formula	symmetry	case	method	remark	result
cubic PtAl2	Fm-3m, No. 225	CaF2 prototype, tensile axis ∥ [211], all other σij = 0	r²SCAN	past the first instability in r2SCAN	lowest vibrational frequency of a small supercell strained 7.5% in tension (rigid translations removed, imaginary shown as negative) -0.85 THz
hexagonal Ti2AlN	P63/mmc, No. 194	Mn+1AXn (MAX) phase, pulled along [2-1-10], remaining stress components fully relaxed	r²SCAN	-	lowest vibrational frequency of a small supercell strained 15% in tension (rigid translations removed, imaginary shown as negative) 2.95 THz; lowest vibrational frequency of a small supercell strained 17.5% in tension (rigid translations removed, imaginary shown as negative) 1.90 THz
cubic RuSi	Pm-3m, No. 221	tensile axis [111], superimposed isotropic tension held at 2 GPa, remaining stresses relaxed, with the hydrostatically expanded crystal as the stress and strain reference	r²SCAN	-	lowest vibrational frequency of a small supercell strained 5% in tension (rigid translations removed, imaginary shown as negative) 2.80 THz
orthorhombic NiAl3	Pnma, No. 62	Fe3C-type structure (c < a < b), uniaxial tension along [010]	r²SCAN	-	softest optical mode frequency at Γ, 7.5% tensile strain, imaginary values negative 3.32 THz; softest optical mode frequency at Γ, 10% tensile strain, imaginary values negative 3.10 THz
monoclinic ZrO2	P21/c, No. 14	monoclinic baddeleyite phase, a < b < c, β = 99°, sheared on the (110) plane in the [001] direction, other stresses relaxed to zero	r²SCAN	-	min. optical phonon freq. (Γ point, 12.2% shear strain, imaginary if < 0) 3.55 THz
cubic Pd	Fm-3m, No. 225	[111] tensile deformation with full transverse and shear relaxation	r²SCAN	a lower, probably false magnetic state was set aside; past the first instability in r2SCAN	lowest vibrational frequency of a small supercell strained 10% in tension (rigid translations removed, imaginary shown as negative) 1.70 THz; lowest vibrational frequency of a small supercell strained 15% in tension (rigid translations removed, imaginary shown as negative) -0.29 THz; lowest vibrational frequency of a small supercell strained 22.5% in tension (rigid translations removed, imaginary shown as negative) -1.92 THz
tetragonal Ru2Al3	I4/mmm, No. 139	Os2Al3-type, (010)[100] shear, other stress components relaxed	r²SCAN	-	lowest phonon frequency on a small supercell's q-grid at shear strain γ = 17.5% (zone-center acoustic modes omitted, negative for an unstable mode) 2.42 THz; lowest phonon frequency on a small supercell's q-grid at shear strain γ = 21% (zone-center acoustic modes omitted, negative for an unstable mode) 1.47 THz
cubic FeAl	Pm-3m, No. 221	[111] tensile deformation with full transverse and shear relaxation	r²SCAN	a lower, probably false magnetic state was set aside; run without spin, though a magnetic state lies lower at the highest stress	lowest vibrational frequency of a small supercell strained 12.5% in tension (rigid translations removed, imaginary shown as negative) 2.12 THz; lowest vibrational frequency of a small supercell strained 15% in tension (rigid translations removed, imaginary shown as negative) 1.76 THz
cubic NiAl	Pm-3m, No. 221	relaxed shear on the (110) plane in the [001] direction at a fixed hydrostatic pressure of −2 GPa, stress and strain measured from equilibrium at that pressure	r²SCAN	past the first instability in r2SCAN	lowest phonon frequency on a small supercell's q-grid at shear strain γ = 21% (zone-center acoustic modes omitted, negative for an unstable mode) -1.62 THz
tetragonal TiAl	P4/mmm, No. 123	L1_0 structure, deformed only along the normal to (100), lattice in the plane held	r²SCAN	run without spin, though a magnetic state lies lower at the highest stress; past the first instability in r2SCAN	lowest vibrational frequency of a small supercell strained 21% in tension (rigid translations removed, imaginary shown as negative) -1.00 THz
cubic W	Pm-3n, No. 223	A15 phase, under uniaxial tensile stress along [111]	r²SCAN	-	lowest vibrational frequency of a small supercell strained 15% in tension (rigid translations removed, imaginary shown as negative) 1.68 THz
cubic BaF2	Fm-3m, No. 225	CaF2 prototype, tensile axis ∥ [110], all other σij = 0	r²SCAN	-	lowest vibrational frequency of a small supercell strained 12.5% in tension (rigid translations removed, imaginary shown as negative) 1.55 THz; lowest vibrational frequency of a small supercell strained 15% in tension (rigid translations removed, imaginary shown as negative) 0.51 THz
cubic CoSi	P213, No. 198	B20 structure, shear on the (001) plane in the [010] direction, all other stress components relaxed to zero	r²SCAN	-	min. optical phonon freq. (Γ point, 15.8% shear strain, imaginary if < 0) 4.37 THz
cubic ZrN	Fm-3m, No. 225	constant hydrostatic P = 8 GPa, tension ∥ [111], other σij relaxed, σ and ε referenced to the state under P alone	r²SCAN	past the first instability in r2SCAN	lowest vibrational frequency of a small supercell strained 22.5% in tension (rigid translations removed, imaginary shown as negative) -2.78 THz; lowest vibrational frequency of a small supercell strained 25% in tension (rigid translations removed, imaginary shown as negative) -5.01 THz; lowest vibrational frequency of a small supercell strained 37.5% in tension (rigid translations removed, imaginary shown as negative) -11.13 THz
cubic HfC	Fm-3m, No. 225	(111)[11-2] shear loading, all other σij = 0	r²SCAN	-	lowest phonon frequency on a small supercell's q-grid at shear strain γ = 14% (zone-center acoustic modes omitted, negative for an unstable mode) 2.27 THz; lowest phonon frequency on a small supercell's q-grid at shear strain γ = 17.5% (zone-center acoustic modes omitted, negative for an unstable mode) 0.35 THz
orthorhombic PdSi	Pnma, No. 62	MnP structure with b < a < c, under uniaxial tensile stress in the [010] direction	r²SCAN	-	lowest vibrational frequency of a small supercell strained 10% in tension (rigid translations removed, imaginary shown as negative) 1.69 THz; lowest vibrational frequency of a small supercell strained 12.5% in tension (rigid translations removed, imaginary shown as negative) 1.28 THz
cubic GaSb	F-43m, No. 216	compressed along the [100] axis, cell otherwise free to relax	r²SCAN	-	frequency of the softest non-translational phonon mode in a small supercell under 14% compressive strain (negative values denote imaginary modes) 1.39 THz
cubic Al3Sc	Pm-3m, No. 221	L1₂ structure, uniaxial-stress compression along [111]	r²SCAN	past the first instability in r2SCAN	frequency of the softest non-translational phonon mode in a small supercell under 14% compressive strain (negative values denote imaginary modes) -0.66 THz; frequency of the softest non-translational phonon mode in a small supercell under 16% compressive strain (negative values denote imaginary modes) -3.66 THz; frequency of the softest non-translational phonon mode in a small supercell under 18% compressive strain (negative values denote imaginary modes) -5.05 THz